1. PbTi2O6 (Pbcn): HSEsol calculated least direct gap 3.61 eV, density 6.77 g/cm³, energy above competing phases 18 meV/atom
2. RhTe6I3 (R-3c): HSE06+D3 calculated least direct gap 1.40 eV, density 6.56 g/cm³, energy above competing phases -13 meV/atom